Calculated properties

RPBE gives Al solute at the bcc Mo Σ13 (510)[001] STGB (solute coverage of 1.32 nm⁻²) (remark: the same calculation in r2SCAN missed its lab check) a segregation energy at the most stable site, relative to the most stable site in bulk Mo (negative = bound) of -0.27 eV.